Relaxed structures from a DFT study of N on C's site at the C core of the 30° Shockley partial in SiC (F-43m)

They can include metastable forms and reference structures, such as a clean host or a free molecule. Learned potentials proposed many of the starting structures, and made any amorphous part.

The defect in the dipole's cell (C287NSi288, charge +1), relaxed in r2SCAN:
576
Lattice="16.4965 -15.1155 0.7512 15.6266 15.1155 -0.6638 0 0 12.3218" pbc="T T T"
C 9.609 7.228 -0.275
Si 20.339 5.354 -0.165
C 20.323 7.232 -0.171
Si 11.405 7.851 -0.191
Si 22.092 7.873 -0.227
C 11.424 9.748 -0.172
C 16.852 2.198 -0.053
Si 13.265 2.822 -0.093
Si 18.614 2.834 -0.077
C 13.22 4.709 -0.144
C 18.573 4.716 -0.122
Si 15.001 5.337 -0.122
C 14.987 7.225 -0.133
Si 16.768 7.853 -0.128
C 16.777 9.741 -0.104
Si 13.222 10.369 -0.11
Si 18.557 10.367 -0.122
C 18.592 12.255 -0.07
Si 11.61 0.3 0.03
Si 16.933 0.312 0.033
C 13.27 12.263 -0.041
Si 15.073 12.897 -0.02
C 9.869 -0.348 0.08
Si 9.959 -2.228 0.22
Si 20.636 -2.192 0.183
C 22.521 -5.335 0.318
C 24.323 -2.76 0.337
Si 8.232 -4.756 0.363
Si 24.315 -4.69 0.387
C 8.217 -2.892 0.353
C 6.459 -5.375 0.455
Si 4.746 -2.234 0.556
Si 26.153 -2.191 0.638
C 4.877 -0.342 0.663
Si 3.125 0.308 0.739
C 31.685 -0.322 0.844
C 26.312 -0.291 0.924
Si 29.935 0.32 0.89
C 3.259 2.201 0.911
Si 5.077 2.804 0.975
Si 26.542 2.906 1.128
C 5.106 4.703 1.053
C 26.548 4.769 1.164
Si 6.908 5.314 1.187
Si 8.709 7.867 1.24
C 8.77 2.15 1.317
C 24.766 2.338 1.264
C 10.522 4.7 1.327
Si 22.993 5.394 1.287
C 22.983 7.259 1.295
Si 24.757 0.528 1.45
Si 10.557 2.808 1.383
Si 21.264 2.854 1.405
C 15.901 4.71 1.427
C 21.235 4.733 1.367
Si 12.312 5.332 1.38
Si 17.674 5.34 1.418
C 12.304 7.225 1.363
C 17.656 7.223 1.408
Si 14.093 7.851 1.404
Si 19.43 7.851 1.381
C 14.107 9.743 1.429
C 19.428 9.729 1.404
Si 15.896 10.37 1.446
C 23.132 -0.299 1.541
C 14.175 2.194 1.47
C 19.515 2.206 1.469
Si 15.946 2.825 1.473
C 15.94 12.261 1.506
Si 17.731 12.895 1.496
C 12.502 -0.325 1.599
C 17.848 -0.318 1.586
Si 8.957 0.283 1.595
Si 14.265 0.309 1.572
Si 19.6 0.323 1.559
C 14.406 -12.901 1.688
Si 16.193 -12.271 1.669
C 16.234 -10.381 1.729
Si 18.022 -9.755 1.742
C 14.447 -5.346 1.749
Si 16.221 -4.719 1.736
C 16.174 -2.833 1.685
Si 12.599 -2.209 1.695
Si 17.943 -2.203 1.684
Si 12.696 -9.731 1.775
C 12.692 -7.854 1.793
C 18.034 -7.864 1.764
Si 14.468 -7.229 1.762
Si 19.822 -7.241 1.8
C 19.814 -5.346 1.781
Si 10.883 -4.727 1.806
Si 21.6 -4.716 1.83
C 10.843 -2.847 1.764
C 21.566 -2.819 1.768
Si 23.347 -2.175 1.801
C 23.417 -7.889 1.917
Si 9.132 -7.233 1.887
C 9.115 -5.359 1.895
Si 7.341 -2.308 1.937
C 25.22 -5.333 1.964
Si 5.571 -4.767 2.02
C 7.359 -0.487 1.951
Si 27.026 -4.732 2.107
C 5.58 -2.902 2.064
C 27.063 -2.832 2.179
Si 28.885 -2.219 2.256
C 2.217 -0.324 2.266
Si 0.459 0.315 2.316
Si 5.765 0.3 2.279
C 29.021 -0.321 2.407
Si 27.301 0.341 2.486
C 5.968 2.176 2.534
C 27.383 2.231 2.639
Si 25.663 5.392 2.725
Si 7.806 2.747 2.788
Si 23.878 2.947 2.825
C 7.811 4.666 2.767
C 23.88 4.793 2.814
Si 9.605 5.318 2.841
C 9.608 7.228 2.807
C 22.159 2.23 2.947
C 13.218 4.706 2.938
Si 20.338 5.352 2.916
C 14.986 7.223 2.947
C 20.322 7.229 2.91
Si 11.403 7.852 2.89
Si 22.092 7.865 2.855
C 11.42 9.752 2.909
C 11.481 2.182 2.963
C 16.854 2.197 3.024
Si 13.262 2.819 2.989
Si 18.613 2.833 3.003
C 18.572 4.715 2.957
Si 15 5.335 2.959
Si 16.767 7.851 2.953
C 16.774 9.739 2.977
Si 13.218 10.37 2.971
Si 18.554 10.365 2.961
C 13.259 12.265 3.04
C 18.589 12.254 3.016
C 15.185 -0.321 3.119
C 20.495 -0.31 3.127
Si 11.593 0.299 3.131
Si 16.94 0.312 3.107
Si 22.218 0.35 3.06
Si 15.061 12.897 3.06
C 17.066 -12.905 3.197
Si 13.54 -12.259 3.247
Si 18.865 -12.278 3.211
C 13.508 -2.839 3.235
C 18.858 -2.832 3.249
Si 15.269 -2.206 3.21
C 9.823 -0.352 3.217
C 13.569 -10.374 3.3
C 18.909 -10.386 3.28
Si 20.706 -9.769 3.336
Si 15.351 -9.747 3.278
C 15.356 -7.86 3.299
Si 11.802 -7.231 3.343
Si 17.138 -7.234 3.3
C 11.783 -5.356 3.332
C 17.122 -5.346 3.285
Si 13.551 -4.721 3.287
Si 18.903 -4.721 3.304
Si 9.95 -2.229 3.314
Si 20.63 -2.198 3.268
C 10.029 -7.861 3.401
C 20.723 -7.869 3.353
Si 22.517 -7.245 3.43
C 22.521 -5.333 3.399
C 24.326 -2.758 3.417
C 6.457 -5.383 3.54
Si 8.226 -4.758 3.466
Si 24.316 -4.691 3.469
C 8.204 -2.874 3.487
Si 4.747 -2.24 3.645
Si 26.167 -2.201 3.717
C 4.862 -0.344 3.783
Si 3.11 0.308 3.836
C 31.658 -0.321 3.92
C 26.373 -0.31 4.001
Si 29.911 0.321 3.975
C 3.248 2.204 3.997
Si 24.752 0.528 4.099
Si 5.061 2.822 4.065
C 5.1 4.716 4.138
Si 26.545 2.909 4.213
C 26.548 4.77 4.245
C 24.777 2.333 4.341
Si 6.904 5.318 4.267
Si 8.708 7.869 4.321
C 8.747 2.122 4.41
C 10.516 4.69 4.409
C 21.232 4.73 4.448
Si 22.99 5.39 4.375
C 12.301 7.222 4.443
C 22.984 7.251 4.375
C 14.183 2.194 4.548
C 19.51 2.205 4.549
Si 10.549 2.792 4.468
Si 21.258 2.853 4.492
C 15.903 4.71 4.507
Si 12.309 5.327 4.461
Si 17.675 5.339 4.498
C 17.656 7.222 4.489
Si 14.09 7.848 4.484
Si 19.43 7.849 4.462
C 14.103 9.74 4.508
C 19.427 9.726 4.485
Si 15.89 10.367 4.526
C 23.19 -0.278 4.624
Si 14.287 0.309 4.642
Si 19.585 0.321 4.647
Si 15.951 2.826 4.553
C 15.928 12.258 4.584
Si 17.713 12.895 4.574
Si 16.186 -12.269 4.75
C 12.542 -0.33 4.662
C 17.837 -0.319 4.667
C 14.396 -12.9 4.769
C 16.23 -10.38 4.809
Si 18.019 -9.752 4.822
C 18.033 -7.862 4.844
Si 14.467 -7.229 4.844
C 14.446 -5.347 4.83
Si 16.22 -4.719 4.817
C 10.865 -2.865 4.832
C 16.172 -2.834 4.766
C 21.573 -2.811 4.848
Si 12.614 -2.214 4.769
Si 17.939 -2.204 4.766
Si 8.923 0.252 4.804
Si 12.696 -9.731 4.857
C 12.691 -7.855 4.874
Si 19.822 -7.239 4.881
C 19.815 -5.343 4.862
Si 10.893 -4.743 4.88
Si 21.603 -4.711 4.912
Si 23.36 -2.16 4.886
C 23.416 -7.886 4.998
Si 9.139 -7.258 4.959
C 9.134 -5.401 4.96
C 25.218 -5.332 5.046
Si 5.572 -4.771 5.104
Si 7.339 -2.308 5.106
Si 27.023 -4.729 5.192
C 5.575 -2.904 5.156
C 27.055 -2.826 5.27
Si 28.875 -2.212 5.342
C 2.174 -0.324 5.339
Si 0.435 0.317 5.389
Si 5.704 0.288 5.391
C 28.99 -0.313 5.499
Si 27.247 0.351 5.597
C 5.95 2.176 5.611
C 7.333 -0.496 5.671
C 27.373 2.236 5.726
C 7.806 4.67 5.846
Si 25.659 5.387 5.812
Si 7.795 2.754 5.868
Si 23.882 2.914 5.907
C 23.88 4.777 5.89
Si 9.603 5.319 5.92
C 9.607 7.228 5.887
Si 22.092 7.859 5.934
C 11.5 2.183 6.04
C 22.155 2.226 6.023
C 13.223 4.71 6.017
C 18.572 4.714 6.039
Si 15.003 5.337 6.039
Si 20.338 5.349 5.998
C 14.986 7.224 6.028
C 20.322 7.225 5.99
Si 11.403 7.852 5.969
Si 16.766 7.85 6.033
C 11.421 9.75 5.988
Si 18.547 10.362 6.039
Si 22.24 0.347 6.13
C 16.854 2.197 6.107
Si 13.272 2.824 6.067
Si 18.614 2.832 6.085
C 16.77 9.736 6.057
Si 13.218 10.37 6.05
C 18.565 12.247 6.092
C 13.261 12.263 6.118
Si 15.061 12.897 6.141
C 15.182 -0.32 6.207
C 20.497 -0.306 6.191
Si 11.669 0.297 6.191
Si 16.937 0.311 6.193
C 17.056 -12.903 6.277
Si 13.531 -12.26 6.332
Si 18.854 -12.272 6.293
C 13.508 -2.838 6.32
C 18.856 -2.832 6.328
Si 15.269 -2.205 6.294
Si 20.628 -2.192 6.345
C 9.975 -0.368 6.255
C 13.567 -10.374 6.382
C 18.904 -10.382 6.361
Si 20.701 -9.765 6.42
Si 15.349 -9.747 6.36
C 15.355 -7.86 6.38
C 20.721 -7.867 6.436
Si 11.801 -7.233 6.428
Si 17.137 -7.234 6.381
C 11.783 -5.357 6.418
C 17.122 -5.346 6.366
Si 13.551 -4.722 6.371
Si 18.902 -4.721 6.385
Si 9.992 -2.256 6.38
C 10.028 -7.863 6.489
Si 22.515 -7.244 6.512
C 22.519 -5.334 6.48
Si 8.257 -4.822 6.525
C 8.278 -3.002 6.519
C 24.32 -2.762 6.499
C 6.465 -5.395 6.615
Si 24.314 -4.689 6.551
Si 4.704 -2.234 6.714
Si 26.148 -2.177 6.808
C 4.726 -0.34 6.838
Si 3.039 0.318 6.913
C 31.663 -0.321 7.003
C 26.297 -0.282 7.1
Si 29.918 0.321 7.052
C 3.232 2.21 7.078
Si 5.056 2.816 7.141
C 5.097 4.711 7.222
Si 26.524 2.902 7.298
C 26.545 4.768 7.331
Si 6.903 5.316 7.349
C 7.367 -0.508 7.421
C 24.751 2.348 7.42
Si 8.708 7.869 7.401
C 8.786 2.143 7.469
Si 10.566 2.808 7.539
C 10.525 4.701 7.486
C 21.235 4.729 7.529
Si 12.313 5.333 7.539
Si 22.992 5.391 7.451
C 12.304 7.226 7.523
C 22.985 7.254 7.456
Si 19.432 7.852 7.541
C 14.183 2.195 7.631
C 19.514 2.205 7.632
Si 15.951 2.826 7.635
Si 21.265 2.85 7.571
C 15.904 4.711 7.588
Si 17.676 5.341 7.579
C 17.658 7.224 7.568
Si 14.092 7.851 7.564
C 14.104 9.742 7.59
C 19.431 9.731 7.56
Si 15.891 10.369 7.607
C 17.844 -0.318 7.749
C 23.089 -0.309 7.666
Si 9.006 0.264 7.706
Si 14.286 0.31 7.737
Si 19.595 0.321 7.722
Si 24.726 0.531 7.75
C 15.928 12.26 7.667
Si 17.714 12.896 7.657
C 14.396 -12.9 7.85
Si 16.183 -12.269 7.832
C 16.174 -2.834 7.849
Si 17.941 -2.204 7.847
C 12.538 -0.327 7.765
C 16.229 -10.38 7.891
Si 18.017 -9.753 7.905
Si 12.693 -9.733 7.94
C 18.031 -7.863 7.926
Si 14.467 -7.23 7.925
C 14.447 -5.347 7.912
C 19.811 -5.347 7.943
Si 16.22 -4.719 7.899
C 10.867 -2.86 7.926
C 21.557 -2.823 7.928
Si 12.617 -2.211 7.858
C 12.691 -7.855 7.957
Si 19.82 -7.24 7.963
Si 10.894 -4.739 7.969
Si 21.597 -4.716 7.992
Si 7.365 -2.311 7.995
Si 23.332 -2.164 7.953
C 23.415 -7.887 8.079
Si 9.139 -7.252 8.054
C 9.133 -5.393 8.062
C 25.22 -5.331 8.125
Si 5.577 -4.763 8.17
C 5.59 -2.892 8.2
Si 27.025 -4.729 8.269
C 27.064 -2.831 8.342
Si 5.792 0.263 8.289
Si 28.884 -2.217 8.419
C 2.171 -0.325 8.438
Si 0.433 0.317 8.484
C 29.027 -0.321 8.572
Si 27.3 0.329 8.657
C 5.991 2.146 8.667
C 27.378 2.227 8.804
Si 7.816 2.743 8.931
C 7.814 4.662 8.922
Si 25.662 5.394 8.895
Si 23.888 2.954 8.99
C 23.878 4.803 8.979
Si 9.607 5.318 8.998
C 9.608 7.227 8.967
Si 11.404 7.853 9.05
Si 22.095 7.871 9.013
C 11.487 2.184 9.12
C 22.165 2.227 9.109
Si 13.267 2.821 9.148
C 13.221 4.708 9.097
C 18.575 4.717 9.119
Si 15.002 5.337 9.119
Si 20.341 5.354 9.077
C 14.988 7.225 9.108
C 20.325 7.233 9.07
Si 16.769 7.853 9.113
C 16.778 9.741 9.136
C 11.421 9.751 9.07
Si 13.218 10.371 9.132
Si 18.558 10.369 9.116
Si 22.221 0.336 9.215
C 16.856 2.198 9.188
Si 18.616 2.834 9.166
C 13.261 12.265 9.203
C 18.595 12.257 9.165
Si 15.063 12.898 9.225
C 9.833 -0.348 9.324
C 15.188 -0.319 9.292
C 20.489 -0.31 9.289
Si 11.6 0.3 9.271
Si 16.943 0.313 9.276
C 17.056 -12.903 9.36
Si 13.532 -12.261 9.411
Si 18.856 -12.274 9.376
C 18.905 -10.383 9.445
Si 15.349 -9.747 9.442
C 17.122 -5.346 9.448
C 13.51 -2.838 9.405
C 18.855 -2.832 9.412
Si 15.271 -2.204 9.377
Si 20.628 -2.197 9.429
C 13.568 -10.374 9.463
Si 20.703 -9.769 9.503
C 15.356 -7.86 9.462
C 20.723 -7.869 9.518
Si 11.803 -7.23 9.51
Si 17.137 -7.234 9.463
C 11.785 -5.354 9.502
Si 13.553 -4.72 9.453
Si 18.902 -4.721 9.466
Si 9.959 -2.227 9.45
C 10.031 -7.859 9.575
Si 22.517 -7.244 9.592
C 22.522 -5.331 9.56
Si 8.23 -4.746 9.599
Si 24.317 -4.683 9.628
C 8.207 -2.856 9.579
C 24.331 -2.749 9.574
C 6.461 -5.373 9.692
Si 4.753 -2.232 9.776
Si 26.179 -2.189 9.884
C 4.895 -0.343 9.872
Si 3.131 0.305 9.965
C 31.663 -0.322 10.096
Si 29.917 0.32 10.144
Si 24.776 0.53 10.126
C 3.261 2.199 10.149
C 26.419 -0.316 10.196
Si 5.083 2.794 10.21
C 5.108 4.697 10.297
Si 26.542 2.909 10.379
C 26.552 4.774 10.411
Si 6.909 5.312 10.425
C 24.784 2.343 10.506
Si 22.992 5.398 10.536
C 22.983 7.263 10.539
Si 8.709 7.868 10.48
C 8.754 2.121 10.559
Si 10.554 2.794 10.624
Si 21.265 2.854 10.649
C 10.518 4.691 10.567
C 21.235 4.733 10.61
Si 12.31 5.328 10.62
C 12.303 7.222 10.603
C 17.66 7.227 10.649
Si 14.093 7.85 10.644
Si 19.435 7.857 10.621
C 19.436 9.74 10.642
C 14.179 2.195 10.711
C 19.515 2.207 10.713
Si 15.949 2.826 10.714
C 15.904 4.712 10.668
Si 17.677 5.343 10.659
C 14.108 9.742 10.669
Si 15.897 10.37 10.686
C 15.942 12.261 10.745
Si 17.735 12.896 10.732
C 12.513 -0.325 10.829
C 17.843 -0.317 10.836
C 23.205 -0.271 10.777
Si 8.919 0.253 10.849
Si 14.272 0.31 10.808
Si 19.593 0.323 10.81
C 14.397 -12.901 10.932
Si 16.185 -12.27 10.913
C 16.173 -2.833 10.932
Si 12.603 -2.209 10.932
Si 17.941 -2.203 10.929
C 16.231 -10.38 10.973
Si 18.019 -9.753 10.986
Si 12.697 -9.729 11.02
C 12.694 -7.852 11.039
C 18.033 -7.862 11.007
Si 14.468 -7.228 11.007
Si 19.822 -7.238 11.043
C 14.448 -5.345 10.994
C 19.816 -5.343 11.023
Si 10.886 -4.727 11.044
Si 16.221 -4.718 10.98
C 10.847 -2.848 10.995
C 21.576 -2.81 11.007
Si 23.363 -2.147 11.038
Si 9.133 -7.233 11.125
C 9.119 -5.362 11.124
Si 21.604 -4.709 11.071
N 7.361 -0.494 11.122
C 23.417 -7.89 11.158
C 25.219 -5.331 11.205
Si 7.351 -2.254 11.157
Si 5.582 -4.75 11.256
C 5.598 -2.871 11.295
Si 27.025 -4.732 11.353
C 27.063 -2.835 11.433
Si 28.883 -2.212 11.506
C 2.225 -0.325 11.498
Si 5.818 0.257 11.457
Si 0.466 0.315 11.553
C 29.013 -0.316 11.673
Si 27.272 0.342 11.74
C 5.996 2.141 11.76
C 27.384 2.232 11.887
Si 7.813 2.755 12.024
C 7.813 4.668 12.004
Si 25.66 5.397 11.969
Si 23.894 2.917 12.051
C 23.884 4.781 12.055
Si 9.607 5.32 12.08
C 11.487 2.185 12.202
C 22.165 2.232 12.187
Si 22.262 0.357 12.275
C 17.069 -12.905 12.436
Si 18.869 -12.28 12.449
C 15.172 -0.319 12.369
C 20.519 -0.304 12.361
Si 13.537 -12.261 12.493
C 13.57 -10.374 12.543
C 18.91 -10.388 12.521
Si 15.351 -9.747 12.522
C 15.358 -7.86 12.542
Si 17.139 -7.234 12.543
C 17.125 -5.345 12.528
Si 13.548 -4.718 12.532
Si 18.905 -4.719 12.545
C 13.499 -2.834 12.483
C 18.862 -2.829 12.49
Si 15.263 -2.204 12.456
Si 20.708 -9.774 12.577
C 20.724 -7.872 12.595
C 10.024 -7.847 12.65
Si 11.8 -7.225 12.588
C 11.777 -5.347 12.579
Si 22.517 -7.247 12.671
